{"formula": "Ga2Al4N3P3", "sg": "Cm", "case": "biaxial ε∥ = +2%, (100) plane", "xc": "r2SCAN", "calculated smallest direct gap [eV]": 0.837}